Simulation summary

reaction Ir(MeCp)(chd)* + O* → Ir(MeCp)* + cyclo[CH(O)CHCH2CH2CHCH]* on Ir(111) precovered with 5.0 O per nm², 1.61 nm² cell, chd: 1,3-cyclohexadiene by RPBE//rev-vdW-DF2 (remark: the path may rise further; only an estimate, as no saddle converged) => transition-state energy relative to the separately adsorbed reactants 0.29 eV
reaction Rh(EtCp)(chd)* + O* → Rh(chd)* + cyclo[C(CH2CH3)CH(O)CHCHCH]* on Rh(100), chd: 1,3-cyclohexadiene by RPBE//rev-vdW-DF2 (remark: the path may rise further; only an estimate, as no saddle converged) => transition-state energy relative to the separately adsorbed reactants 0.43 eV
reaction RuCp2* + H* → Ru(Cp)* + CpH* on Ru(10-15) precovered with 11.8 H per nm², lateral cell area: 1.69 nm² by r2SCAN+rVV10//rev-vdW-DF2 (remark: the same calculation in rev-vdW-DF2 missed its lab check on clean surfaces' barriers; an adsorbate's ring lies on the surface, and has nearly left its metal; the barrier may be far too high, as the path may not begin at the reactant's lowest pose; the barrier may be too low, as DFT didn't follow the whole path; DFT didn't follow the whole path) => transition-state energy relative to the separately adsorbed reactants 1.84 eV
reaction MoHF4* + H* → MoF4* + H2* on the Mo(110) surface by RPBE//rev-vdW-DF2 (remark: only an estimate, as no saddle converged; the top lies below the separated reactants or products) => transition-state energy relative to the separately adsorbed reactants 0.50 eV